Simulation summary

adsorbed cyclo-C(CH2CH3)(O)CHCHCHCH on the (111) surface of nickel by optB88-vdW//rev-vdW-DF2 (remark: the same calculation in rev-vdW-DF2 missed its lab check) → formation energy w.r.t. CH4(g) + H2O(g) + H2(g) 6.14 eV
Mo((CH3)3CN)(NH2) adsorbed on Mo/N-terminated β-Mo2N(001) by optB88-vdW//rev-vdW-DF2 (remark: the same calculation in rev-vdW-DF2 missed its lab check; the program warned about an electronic state) → formation energy ΔE_f with respect to solid molybdenum and gaseous CH4, NH3 and H2 0.67 eV
CH3CHCH3(ads) on the mixed Mo–Si termination of tetragonal MoSi2(110) by optB88-vdW//rev-vdW-DF2 (remark: the same calculation in rev-vdW-DF2 missed its lab check) → formation energy w.r.t. CH4(g) + H2(g) 1.44 eV
SiC adsorbed on Ir(111) by rev-vdW-DF2 (remark: this method missed its lab check) → formation energy w.r.t. CH4(g) + SiH4(g) + H2(g) 0.34 eV
F on O's site in amorphous In-Ga-Zn oxide (In:Ga:Zn = 3:1:2), at an O site originally bonded to In at 2.03 Å, In at 2.05 Å, In at 2.08 Å, Fermi level at the conduction band minimum, against ½F2 and ½O2 by HSE06 (relaxed in HSE06) (remark: a learned potential made the glass; not checked against measurements; one site in one model) → formation energy of the defect in the +1 charge state -0.80 eV, formation energy of the defect in the -1 charge state 0.86 eV
adsorbed atomic W on the W(310) surface (bcc phase), non-reconstructed surface by r2SCAN meta-GGA (remark: not checked against measurements) → formation energy, with the bulk as the reference state 0.32 eV
ruthenium adatom on Ru(0001) with preadsorbed oxygen at an areal density of 11.8 O atoms/nm², surface cell area 1.02 nm² by r²SCAN+rVV10//rev-vdW-DF2 (remark: the same calculation in rev-vdW-DF2 missed its lab check on clean surfaces) → E_f vs. bulk Ru 2.03 eV, ΔΔE_ads vs. clean surface (positive = weaker binding) 0.66 eV
NiCp adsorbed on Al/Ni-terminated NiAl(110) precovered with 3.7 I per nm², surface cell area 1.64 nm² by optB88-vdW//rev-vdW-DF2 (remark: the same calculation in rev-vdW-DF2 missed its lab check on clean surfaces) → ΔE_f (vs. Ni(s), CH4(g), H2(g)) 4.76 eV
amorphous Ga2O3 containing an F_i defect, site of a twofold-coordinated fluoride anion at charge -1, F–Ga distances of 1.95 and 1.98 Å, Fermi energy at the conduction band edge, with respect to ½F2 by HISS (remark: a learned potential made the glass; not checked against measurements; one site in one model) → formation energy of the defect in the -1 charge state -4.50 eV
cyclo[CCHCHCHCH](ads) on HfSi(210) (Si-terminated, axis convention b < c < a) by rev-vdW-DF2 (remark: this method missed its lab check) → formation energy w.r.t. CH4(g) + H2(g) 4.66 eV
CH2CCH adsorbed on Mo(110) by optB88-vdW//rev-vdW-DF2 (remark: the same calculation in rev-vdW-DF2 missed its lab check) → formation energy w.r.t. CH4(g) + H2(g) 1.71 eV
substitutional N at the O site in a-InGaZnO with In:Ga:Zn = 5:1:6, on O site, pre-defect bond distances to Ga/In/In = 1.82/2.15/2.16 Å, E_C − E_F = 0, w.r.t. ½N2 and ½O2 by HISS (remark: a learned potential made the glass; not checked against measurements, and a related check on crystals missed; a single hole may be bound too weakly; one site in one model; may include the glass's own relaxation) → formation energy of the defect in the 0 charge state 4.49 eV
a-ZrO2/a-Al2O3 interface with a nearby oxygen vacancy, a-Al2O3 side, 4.2 Å from interface 2, site with 3 Al nearest neighbors, Fermi level at the valence band maximum of a-ZrO2, O2 molecule reference by HSE06 hybrid DFT (remark: one site in one model; not checked against measurements) → formation energy, charge state +1 2.85 eV, formation energy, charge state 0 6.25 eV
F on O's site in amorphous In-Ga oxide (In:Ga = 3:1), at an O site originally bonded to In at 2.06 Å, In at 2.07 Å, In at 2.10 Å, Fermi level at the conduction band minimum, against ½F2 and ½O2 by DD-PBE0 (remark: a learned potential made the glass; not checked against measurements; one site in one model) → formation energy of the defect in the +1 charge state -1.20 eV, formation energy of the defect in the -1 charge state 0.29 eV
CH3CNCH2 adsorbate on the Al/Ir-terminated IrAl(110) facet by optB88-vdW//rev-vdW-DF2 (remark: the same calculation in rev-vdW-DF2 missed its lab check) → formation energy w.r.t. CH4(g) + NH3(g) + H2(g) 3.08 eV
NH2N on the (111) surface of copper by rev-vdW-DF2 (remark: this method missed its lab check) → formation energy w.r.t. NH3(g) + H2(g) 2.17 eV
interstitial O in amorphous Ga-Zn oxide (Ga:Zn = 2:1), at a site where it rests at charge 0 as a peroxide ion, with O bonded to Ga at 1.92 Å, Zn at 1.96 Å, and O bonded to Ga at 1.87 Å, Fermi level at the conduction band minimum, against ½O2 by HSE06 (relaxed in HSE06) (remark: a learned potential made the glass; not checked against measurements, and a related check on crystals missed; one site in one model) → formation energy of the defect in the 0 charge state 1.26 eV, formation energy of the defect in the -2 charge state -2.46 eV
H_O (one H on an O site) in amorphous In-Ga-Zn oxide with In:Ga:Zn = 1:3:2, site average, E_F at the conduction-band edge, referenced to ½O2 and ½H2 by HISS (remark: a learned potential made the glass; not checked against measurements) → formation energy of the defect in the +1 charge state 4.46 eV
CHCHO adsorbed on Rh(111) by rev-vdW-DF2 (remark: this method missed its lab check) → formation energy w.r.t. CH4(g) + H2O(g) + H2(g) 2.15 eV
interstitial O in amorphous In-Ga-Zn oxide (In:Ga:Zn = 3:1:1), mean over sites, Fermi level at the conduction band minimum, against ½O2 by HISS (remark: a learned potential made the glass; not checked against measurements, and a related check on crystals missed) → formation energy of the defect in the 0 charge state 0.70 eV, formation energy of the defect in the -2 charge state -1.33 eV
N occupying the oxygen site in a-InGaZnO4 cooled from the melt at 270 K/ps, site average, E_F at the conduction-band edge, referenced to ½N2 and ½O2 by r2SCAN meta-GGA (remark: a learned potential made the glass; not checked against measurements, and a related check on crystals missed) → formation energy of the defect in the +1 charge state 5.39 eV, formation energy of the defect in the -1 charge state 4.06 eV
Al(CH3)3F/γ-TiAl(110) (Al-terminated) by r²SCAN+rVV10//rev-vdW-DF2 (remark: the same calculation in rev-vdW-DF2 missed its lab check; the slab's lower magnetic state isn't used) → formation energy ΔE_f with respect to solid aluminum and gaseous CH4, HF and H2 -0.55 eV
adsorbed cyclo-C(CO)CCHCHCH on the (111) surface of platinum by r²SCAN+rVV10//rev-vdW-DF2 (remark: the same calculation in rev-vdW-DF2 missed its lab check) → formation energy w.r.t. H2O(g) + CH4(g) + H2(g) 7.77 eV
SiClF2 adsorbed on Si-terminated ZrSi2(021) (axes c < a < b) by rev-vdW-DF2 (remark: this method missed its lab check) → formation energy relative to HF(g), SiH4(g), HCl(g) and H2(g) -4.29 eV
nitrogen substituting for oxygen in amorphous indium zinc oxide with In:Zn = 1:1, E_F at CBM, vs. ½N2 and ½O2, original O-site coordination: 1 Zn (1.93 Å) + 3 In (2.11, 2.13, 2.62 Å) by r2SCAN meta-GGA (remark: a learned potential made the glass; not checked against measurements, and a related check on crystals missed; one site in one model) → formation energy of the defect in the +1 charge state 5.16 eV, formation energy of the defect in the -1 charge state 4.29 eV
N on O's site in amorphous In2O3, at an O site originally bonded to In at 2.15 Å, In at 2.17 Å, In at 2.20 Å, In at 2.33 Å, Fermi level at the conduction band minimum, against ½N2 and ½O2 by DD-PBE0 (remark: a learned potential made the glass; not checked against measurements, and a related check on crystals missed; one site in one model) → formation energy of the defect in the +1 charge state 5.50 eV, formation energy of the defect in the -1 charge state 3.83 eV
CCC on the Si-terminated (111) surface of C54-phase TiSi2 by rev-vdW-DF2 (remark: this method missed its lab check; the surface itself rearranges) → formation energy w.r.t. CH4(g) + H2(g) 4.91 eV
CH3C(CH)C(CH2)CH3 adsorbed on Ru/Si-terminated CsCl-type RuSi(110) by r²SCAN+rVV10//rev-vdW-DF2 (remark: the same calculation in rev-vdW-DF2 missed its lab check) → formation energy w.r.t. CH4(g) + H2(g) 5.57 eV
CH2N adsorbed on Si-terminated NbSi2(10-12) by RPBE//rev-vdW-DF2 (remark: the same calculation in rev-vdW-DF2 missed its lab check; the surface itself rearranges) → formation energy w.r.t. CH4(g) + NH3(g) + H2(g) 1.42 eV
interstitial Cl in amorphous In-Ga-Zn oxide (In:Ga:Zn = 3:2:1), at a site where it rests at charge -1 as a chloride ion, with Cl bonded to In at 2.56 Å, Zn at 2.64 Å, In at 2.94 Å, Fermi level at the conduction band minimum, against ½Cl2 by HISS (remark: a learned potential made the glass; not checked against measurements; one site in one model) → formation energy of the defect in the -1 charge state -1.14 eV
an O vacancy near the interface of Al2O3 on Al0.25Ga0.75N(0001), 1.1 Å into the amorphous Al2O3 from interface 2, the N face, (000-1), of Al0.25Ga0.75N against Al2O3, at a site bonded to 3 Al, Fermi level at the VBM of Al0.25Ga0.75N, against O2 molecules by r2SCAN meta-GGA (remark: one site in one model; the defect moves or rebonds away from this site; not converged with the cell's size; not checked against measurements) → formation energy, charge state -2 13.10 eV
interstitial O in non-crystalline In-Zn oxide of metal ratio In:Zn = 1:3, at a site where it rests at charge 0 as a peroxide ion, with O bonded to Zn at 1.94 Å, Zn at 2.09 Å, In at 2.42 Å, and O bonded to Zn at 2.01 Å, In at 2.16 Å, Zn at 2.50 Å, Fermi level at the conduction band minimum, against ½O2 by HISS (remark: a learned potential made the glass; not checked against measurements, and a related check on crystals missed; one site in one model) → formation energy of the defect in the 0 charge state 0.79 eV, formation energy of the defect in the -2 charge state -0.77 eV